Simulation summary

crystal; symmetry; method; film extinction coefficient at 248 nm; index of refraction of the film at 248 nm
tetragonal ThSbTe; P4/nmm; r2SCAN+rVV10, with independent particles; 2.57; 2.18
tetragonal Ru2Ba3O7; I4/mmm; r2SCAN, with independent particles; 0.74; 2.40
trigonal Nb2Mn4O9; P-3c1; r2SCAN with the gap of HSE06, with independent particles; 0.56; 2.06
infinite-layer CuCaO2; -; r2SCAN with the gap of HSE06, with independent particles; 0.69; 1.79